First-principles data

Q: What does DFT (PBEsol) give for NbVCo$_{2}$ (space group P4/mmm, No. 123)?
A: The lattice parameter a is 2.778 Å, the unit-cell parameter c is 6.503 Å, the mass density is 8.659 g/cc, the mean distance to the closest neighbouring atom is 2.472 Å and the minimum distance between any two atoms is 2.386 Å.

Q: What does r2SCAN meta-GGA give for Ti2NiAl (space group I4/mmm)?
A: The lattice parameter a is 4.140 Å, the unit-cell parameter c is 13.54 Å, the mass density is 5.191 g/cc, the mean distance to the closest neighbouring atom is 2.597 Å and the minimum distance between any two atoms is 2.515 Å.

Q: What does r2SCAN meta-GGA give for Li$_{12}$Nb$_{4}$PO$_{13}$ (space group P1, No. 1)?
A: The lattice parameter a is 6.257 Å, the b is 6.621 Å and the unit-cell parameter c is 8.408 Å.

Q: What does r2SCAN meta-GGA give for Ag$_{4}$Cu$_{3}$Al (space group R3m, No. 160)?
A: The lattice parameter a is 2.807 Å and the unit-cell parameter c is 52.65 Å.

Q: What does r2SCAN meta-GGA give for Li substituting for Zr in cubic BaZrO3 (space group Pm-3m) (1 in 8)?
A: The lattice parameter a is 4.201 Å, the average distance from the dopant site to its 6 nearest neighbors is 2.153 Å and the volumetric strain based on volume per atom is -0.315 %.

Experimentally, Mn2B (I4/mcm) has a = 5.149, c = 4.209 Å (tetragonal).
Q: What does DFT (PBEsol) give for Mn$_{2}$B (space group I4/mcm, No. 140)?
A: The lattice parameter a is 5.010 Å and the unit-cell parameter c is 4.063 Å.

Q: What does r2SCAN meta-GGA give for vanadium on the Ti site in TiTa$_{4}$Mo$_{5}$ (space group P4/mmm, No. 123) (1 in 4)?
A: The lattice parameter a is 3.206 Å, the unit-cell parameter c is 15.95 Å, the average distance from the dopant site to its 8 nearest neighbors is 2.718 Å and the volumetric strain based on volume per atom is -0.411 %.

Task: estimate the HSE06 hybrid DFT result for Mg$_{2}$Cd$_{3}$STe$_{4}$ (space group Imm2, No. 44).
Answer: lattice parameter a 4.514 Å, b 22.59 Å, unit-cell parameter c 6.326 Å, mass density 4.779 g/cc, mean distance to the closest neighbouring atom 2.684 Å and minimum distance between any two atoms 2.457 Å